Simulation summary

chalcopyrite MgGeP₂ (under biaxial strain of +1% in the (001) plane) was studied in HSE06, where its photon energy at which the absorption coefficient reaches 10 μm⁻¹ equals 3.036 eV, its optical reflectivity at a wavelength of 589 nm equals 25.80 %, its 589 nm refractive index equals 3.064, its imaginary refractive index (589 nm) equals 0.000, its 193 nm refractive index equals 2.149 and its imaginary refractive index (193 nm) equals 2.401.

Within HSE06, HfTiSi₂C₄ [P3m1, trigonal] is found to have a photon energy at which the absorption coefficient reaches 10 μm⁻¹ of 1.834 eV, an optical reflectivity at a wavelength of 589 nm of 36.92 %, a 589 nm refractive index of 3.685, an imaginary refractive index (589 nm) of 1.190, a 193 nm refractive index of 2.954 and an imaginary refractive index (193 nm) of 1.872.

Within r2SCAN, YbBO₃ [R-3c, rhombohedral] is found to have a photon energy at which the absorption coefficient reaches 10 μm⁻¹ of 7.173 eV, an optical reflectivity at a wavelength of 589 nm of 8.086 %, a 589 nm refractive index of 1.795, an imaginary refractive index (589 nm) of 0.000, a 193 nm refractive index of 2.161 and an imaginary refractive index (193 nm) of 0.013. As measured, YbBO3 (phase not stated) has a refractive index of 1.812 (at 589 nm, middle principal value).

HgMoO₄ [P2/c, monoclinic] was studied in DD-r2SCANH, where its photon energy at which the absorption coefficient reaches 10 μm⁻¹ equals 3.799 eV, its optical reflectivity at a wavelength of 589 nm equals 18.49 %, its 589 nm refractive index equals 2.509, its imaginary refractive index (589 nm) equals 0.000, its 193 nm refractive index equals 1.941 and its imaginary refractive index (193 nm) equals 1.560.